Simulation summary

Crystal; Symmetry; Case; lab value; Functional; Result
rhombohedral WTaCAl; R3m, No. 160; -; -; PBE; elastic tensor component C44 -4.87 GPa
trigonal Hg6SSe3Te2; P3m1, No. 156; -; -; Stillinger-Weber (force field); "elastic tensor component C44 15.82 GPa; ν (Hill average) 0.347; longitudinal sound speed in the polycrystalline material 2.956 km/s; speed of sound (shear waves, polycrystal) 1.430 km/s; θ_D from elastic constants 155.2 K"
trigonal Al2NP; P3m1, No. 156; -; -; SevenNet-l3i5 (machine-learned potential); elastic tensor component C44 31.34 GPa
LaS; Fm-3m; on the lattice of LaSe; unstrained LaS (NaCl type, Fm-3m): Debye temperature 276 K (calorimetric, from specific heat at helium temperatures); PBE; "elastic tensor component C44 19.23 GPa; ν (Hill average) 0.256; longitudinal sound speed in the polycrystalline material 4.117 km/s; speed of sound (shear waves, polycrystal) 2.357 km/s; θ_D from elastic constants 254.7 K"
rock salt niobium monocarbide; -; -; C44 150 GPa (rock salt, single crystal); PBE; elastic tensor component C44 165.6 GPa
YVCu2Si4; P4mm; -; -; PET-MAD-S 1.6 (machine-learned potential); elastic tensor component C44 100.2 GPa
trigonal Ga5AlAs5Bi; P3m1, No. 156; -; -; MACE-MPA-0 (machine-learned potential); "elastic tensor component C44 21.68 GPa; ν (Hill average) 0.308; longitudinal sound speed in the polycrystalline material 4.154 km/s; speed of sound (shear waves, polycrystal) 2.189 km/s; θ_D from elastic constants 249.1 K"
rhombohedral Ir3PdFe3; R3, No. 146; -; -; PET-OMat-S (machine-learned potential); "elastic tensor component C44 78.48 GPa; ν (Hill average) 0.296; longitudinal sound speed in the polycrystalline material 4.588 km/s; speed of sound (shear waves, polycrystal) 2.471 km/s; θ_D from elastic constants 344.0 K"